DFT results

Compound  Case  Method  Remark  Oxygen 1s ionisation energy referred to the adsorbate-free surface's vacuum level after calibration against a single measured line [eV]  O 1s BE shift from the substrate signal [eV]  Initial-state contribution to the O 1s core-level shift relative to the substrate peak [eV]  O 1s final-state shift vs. the substrate line [eV]
α-cristobalite SiO2(101) with 4.9 single silanols per nm²  surface O atom (bonded to H and Si, and to Ru of the adsorbate; level with the adsorbate-free surface's top heavy atom) beside the adsorbed product of the step O-Ru(C5H5)(CO)2* + H2O → O-Ru(OH)(CO)2* + CpH (earlier: RuCpEt(CO)2 binds at O-H and loses Et as C2H6), coverage 0.61 per nm²  r2SCAN ΔSCF on r2SCAN+rVV10 geometries  its lab check passed, but had no case like this; the product may have lower forms  539.55  1.57  1.50  0.07